We ran PBE+D3(BJ) on the (110) surface of antifluorite K2O (space group Fm-3m) (11.2 Å film) and found that its electron affinity χ is 1.40 eV. We ran rVV10 on a freestanding sheet of alpha-tin monosulfide (space group Pnma, orthorhombic) (2 layers) and found that its electron affinity χ is 3.49 eV. Experiment gives SnS (Pnma) an electron affinity of 3.65 eV (single crystal, 300 K, XPS and IPES). When a beta-tin nitride(0001) slab (5.2 Å film) is calculated with DFT (PBE) (remark: doubtful: it includes the strain energy of another functional's geometry), the surface energy is 1.52 J m⁻². When MgZn₅S₃Te₃ (space group P31m, trigonal) is calculated with r2SCAN meta-GGA, the mass density is 4.666 g/cc, the nearest-neighbor distance averaged over all atoms is 2.439 Å, the unit-cell parameter a is 7.101 Å, the unit-cell parameter c is 6.765 Å, the average distance from Mg to its 4 nearest neighbors is 2.623 Å and the average distance from Zn to its 4 nearest neighbors is 2.508 Å. We ran optB88-vdW on a neutral arsenic vacancy defect in Sb₂AsS₂ (space group C2/m, monoclinic) (30-atom cell, from the pure elements) (remark: doubtful: it includes the strain energy of another functional's geometry) and found that its defect formation enthalpy ΔH_f is 1.42 eV. When a CrB-type calcium monosilicide(100) slab (space group Cmcm, orthorhombic) (9.0 Å film) is calculated with PET-OMat-S (machine-learned potential), the surface energy is 0.87 J m⁻². We ran r2SCAN meta-GGA on MgGeAs₂ (magnesium germanium arsenide) (space group I-42d, tetragonal) and found that its E_form is -0.37 eV atom⁻¹. We ran DFT (PBE) on a (110)-oriented film of FePt (iron platinum) (about 11 Å thick ({100} on the underlying cubic axes), with Si for the outermost Fe) and found that its computed energy gap is 0.00 eV.